Within r²SCAN ΔSCF on r²SCAN+rVV10 geometries, an O atom (in C9H21O3Ti; bonded to C and Ti, and to Al of the surface; one of 2 alike) of the adsorbed product of the step O-H* + Ti(OiPr)4 → O-Ti(OiPr)3* + iPrOH on chlorinated α-Al2O3(0001) surface holding 5.1 bridging OH and 5.1 terminal Cl per nm² (surface coverage 0.73 nm⁻²) (remark: its lab check passed, but had no case like this; the product may have lower forms) is found to have an O 1s core-level binding energy (CLBE, from the surface's pre-adsorption vacuum level, aligned to one measured peak) of 538.75 eV, an E_B(O 1s) − E_B(substrate O 1s) of 0.62 eV, a ΔBE_initial(O 1s) vs. substrate peak of 1.14 eV and a final-state contribution to the O 1s core-level shift relative to the substrate peak of -0.52 eV. An O atom (neighbours Ga at 1.87 Å (which has 5 O), Ga at 1.93 Å (5 O), Ga at 1.95 Å (5 O)) in amorphous Ga-Zn oxide (Ga:Zn = 5:1) (defect-free, quenched sample 3, 1 eV broadening, energy scale calibrated to ZnO's measured peak) was studied in r²SCAN with a full core hole (remark: such values missed their lab check; a learned potential made the glass), where its X-ray absorption onset E_onset at the O K edge (0.25 Mb criterion) equals 532.63 eV, its center of gravity of the O K-edge absorption from 528 to 548 eV equals 539.02 eV, its O K-edge XANES peak energy (peak 1 of 2) equals 534.2 eV and its energy position of oxygen K-edge XANES peak 2 of 2 equals 539.6 eV.